Computed values

Within DD-PBE0 on HSE06 geometries, a molybdenum-on-zirconium substitution (MoZr) in monoclinic zirconium(IV) oxide in No. 14 (charge +1, spin 1/2, about C1 symmetry, nucleus: Zr with 7 O at 2.03 to 2.28 Å, 3.32 Å from the atom with the most spin) (remark: not checked against measurements) is found to have a quadrupolar coupling constant of ⁹¹Zr of -25.5 MHz. aniline adsorbed on GaN(0001), with three F for every four top Ga atoms (molecular adsorption, coverage 0.95 nm⁻²) was studied in r2SCAN+rVV10 (remark: the slab has an unscreened polarization field; a bond of the surface opens), where its q_ads (Bader, net) equals 0.50 e and its change in vacuum level on adsorption equals -0.71 eV. A silicon-on-hafnium substitution adjacent to a carbon-on-oxygen substitution (SiHf–CO) in ordered Hf0.5Zr0.5O2 in No. 7 (polar orthorhombic phase, Hf and Zr in alternate (001) planes, charge +1, spin 1/2, on the O site with 2 Hf and 1 Zr at a mean 2.11 Å, about C1 symmetry, nucleus: Hf with 7 O at 2.09 to 2.24 Å, 3.11 Å from the atom with the most spin) was studied in DD-PBE0 on HSE06 geometries (remark: the isotropic part lacks core polarization), where its ¹⁷⁷Hf isotropic hyperfine parameter a_iso equals 24.5 MHz and its ¹⁷⁷Hf anisotropic hyperfine parameter b (A∥ = a + 2b) equals 1.36 MHz. Interstitial C in diamond-cubic Ge in Fd-3m (at the measured lattice, charge +1, spin 1/2, about C2v symmetry, nucleus: Ge with 4 Ge at 2.43 to 2.45 Å, 5.54 Å from the atom with the most spin, mean of 4 alike) was studied in DD-PBE0 on HSE06 geometries (remark: the isotropic part lacks core polarization), where its isotropic component of the germanium-73 hyperfine tensor equals -3.63 MHz and its ⁷³Ge anisotropic hf coupling A_aniso (A∥ = A_iso + 2A_aniso) equals -0.64 MHz.